First-principles data

According to r2SCAN meta-GGA, δ-AlO(OH) (Pmn2₁) has a distance to the next valence band of 0.20 eV.
According to r2SCAN+rVV10, C₁₈H₁₈O₂S₂ (P2₁/c) has a distance to the next valence band of 0.00 eV.
At the r2SCAN meta-GGA level, O6 Ti1 Tl1 V1 (P4₂nm) shows a distance to the next valence band of 0.27 eV.
According to r2SCAN meta-GGA, Ce1 O6 Pt1 Sr2 (P2₁/c) has a distance to the next valence band of 0.00 eV.
At the r2SCAN+rVV10 level, BiAuCl6 (P-1) shows a distance to the next valence band of 0.00 eV.
At the r2SCAN meta-GGA level, N6 Sr7 Zr1 (Pbcn) shows a distance to the next valence band of 0.00 eV.
At the r2SCAN+rVV10 level, Rb2AgHCl6 (P21/c) shows a distance to the next valence band of 0.00 eV.
According to r2SCAN meta-GGA, NaRhP2O7 (P21) has a distance to the next valence band of 0.00 eV.